First-principles data

Crystal; Space group; Case; expt.; Theory; Remark; Result
Si2CSn; Fmm2; +3% biaxial strain parallel to (010), zero out-of-plane strain; -; BEEF-vdW; -; "ΔE vs. the undeformed cell 21.94 meV per atom; mean in-plane normal stress in the tension-positive convention 5.754 GPa"
Zr4Se3S; I4mm; -; -; HSE06 hybrid DFT; -; volume 19.7 Å³/atom
W2Mo; P4/mmm; -; -; HSE06 hybrid DFT; -; calculated Eg 0.00 eV
SrNi2Si; Pmmn; -; -; PET-OMat-S (machine-learned potential); -; volume 18.6 Å³/atom
CuIrSnS4; Imma; -; -; r2SCAN meta-GGA; -; me* 0.45 m0
CsTiO6I; P312; -3% biaxial strain in the (0001) plane, other dimensions held; -; DFT (PBEsol); -; "minimum optical phonon frequency ω_min at the Γ point (imaginary modes negative) 60.41 cm⁻¹; mean electronic dielectric constant ε∞ 3.658; long-wavelength index of refraction (isotropic average) 1.913; birefringence Δn (ne − no) -0.353"
Hf2Zr2O; P-3m1; -; -; DFT-LDA; -; density of states within about 0.2 eV of the Fermi energy 0.838 states/eV per atom
Y2B; R-3m; -; -; DFT-LDA; without LO-TO splitting; ω_max(Γ) 448 cm⁻¹
HfAu2; I4/mmm; -; -; RPA@r2SCAN; -; formation energy from the elements -0.53 eV/atom
Ti5In; P-62m; -; -; HSE06 hybrid DFT; -; minimum optical phonon frequency ω_min at the Γ point (imaginary modes negative) 116.4 cm⁻¹
rhombohedral perovskite BiAlO3; -; under +6.75% shear between [1-100] and [11-20]; unstrained BiAlO3 (rhombohedral, R3c): static permittivity = 94.2 (ceramic, 298 K); DFT (PBEsol); -; static εr 53.8
ScNi2Si2; I4/mmm; -; -; HSE12s; -; calculated Eg 0.00 eV
MgY2Ag; Fm-3m; -; -; PET-OMAD-S (machine-learned potential); -; bulk modulus 53 GPa
Sr2NiGe; R3m; -; -; SevenNet-0 (machine-learned potential); without LO-TO splitting; ω_max(Γ) 170 cm⁻¹
Ca2WO5; C2/c; -; -; DFT (PBEsol); -; avg. NN distance at the Ca site (6 neighbors) 2.386 Å
YMoGe; P4/nmm; -; -; DFT (PBEsol); -; minimum optical phonon frequency ω_min at the Γ point (imaginary modes negative) 106.2 cm⁻¹
NbCrCo; Imma; -; -; HSE06 hybrid DFT; -; minimum optical phonon frequency ω_min at the Γ point (imaginary modes negative) -145.0 cm⁻¹
CdAlSbSe; R3m; -; -; PET-OMat-S (machine-learned potential); without LO-TO splitting; ω_max(Γ) 330 cm⁻¹
Fr2WOCl5; I4mm; under biaxial strain of +2% in the (001) plane; -; r2SCAN meta-GGA; -; minimum optical phonon frequency ω_min at the Γ point (imaginary modes negative) 22.03 cm⁻¹
Pt6CdAg3; Pm; under biaxial strain of +0.75% in the (010) plane; -; HSE06 hybrid DFT; -; calculated Eg 0.00 eV
HgZn7S6Te2; P3m1; -; -; r2SCAN meta-GGA; -; calculated Eg^dir 0.435 eV
LaYSnSe; R3m; -; -; r2SCAN meta-GGA; -; "resistivity–mean free path product in the basal plane 46.11 10⁻¹⁶ Ω m²; ρ × λ parallel to the c axis 70.18 10⁻¹⁶ Ω m²"
Zr3C2; C2/m; -; -; PET-MAD-S 1.6 (machine-learned potential); without LO-TO splitting; ω_max(Γ) 598 cm⁻¹
C49 TiSi2; Cmcm; -; -; PET-OMat-S (machine-learned potential); -; minimum optical phonon frequency ω_min at the Γ point (imaginary modes negative) 182.3 cm⁻¹